DFT results

Formula; Space group; System; Method; Average volume per atom [Å3/atom]
NaGaAs; C2/m, monoclinic; at a pressure of 1.5 GPa; HSE06 hybrid DFT; 22.5
Cs5AgBr4; I4/mmm, tetragonal; -; r2SCAN meta-GGA; 49.9
RbKNaRhH6; P3m1, trigonal; -; DFT (PBEsol); 16.9
LaMo2Sn2C; P4/mmm; -; r2SCAN meta-GGA; 19.5
ReRh2; Cmcm, orthorhombic; -; mBEEF; 13.5
YInS3; Cm; -; HSE06+D3(BJ); 24.3
Pb2CaAsBr2Cl; P4/mmm, tetragonal; -; OFR2; 30.6
Ga4PAs2Sb; R3m, rhombohedral; -; HISS+SOC; 23.2
La3Cd2Sn2; Immm, orthorhombic; -; r2SCAN meta-GGA; 31.1
Li2SnN2; P-3m1, trigonal; -; r2SCAN meta-GGA; 10.0
CsTaOCl4; C2, monoclinic; -; DFT (PBEsol); 26.9
Y3GaO6; R3, rhombohedral; -; PET-OMAD-S (machine-learned potential); 12.9
Po3Se2S4; P1, triclinic; -; rVV10; 28.0
In4PAsSb2; Pmm2, orthorhombic; -; PET-OMat-S+D3(BJ) (machine-learned potential); 30.9
TiSiC2; P3m1, trigonal; at a pressure of 12 GPa; r2SCAN meta-GGA; 11.0
Pb2HgSeS2; C2/c; -; MACE-MPA-0 (machine-learned potential); 28.0